Calculations on Ga2STe2 (space group C2/m, monoclinic) ([001], [010] shear strain component = +3.6%) with HSE06+D3(BJ) yield a calculated minimum direct energy gap of 1.648 eV.